1. In3Sn2 (space group P-3m1): LDA K0 48 GPa
2. MgVN2 (space group R-3m): MACE-MPA-0 (machine-learned potential) K0 171 GPa